{"compound": "Cu₂O(100) with 5.6 bridging OH per 100 Å² (model for the native oxide on copper)", "system": "inhibitor layer of butanethiol (bound by BuSH + OH* → C4H9S* + H2O), 1.43 nm² supercell", "method": "r²SCAN+rVV10", "remark": "this method missed its lab check on layers' densities and losses", "reaction energy per added molecule (from 4.2 to 4.9 per nm²) [eV]": -1.28, "reaction energy per added molecule (from 4.9 to 5.6 per nm²) [eV]": -1.35}
{"compound": "ligand-exchange pathway from MoI₄ + AlH₃ to MoHI₃ + AlH₂I in the gas phase", "method": "ωB97M-V//ωB97X-D3(BJ)", "remark": "not checked against measurements", "reaction enthalpy at 298 K [kJ/mol]": -31.8, "Gibbs energy of reaction at 100 °C and 1 bar [kJ/mol]": -47.0, "Gibbs energy of reaction at 200 °C and 1 bar [kJ/mol]": -51.9, "Gibbs energy of reaction at 300 °C and 1 bar [kJ/mol]": -57.0, "Gibbs energy of reaction at 400 °C and 1 bar [kJ/mol]": -62.2}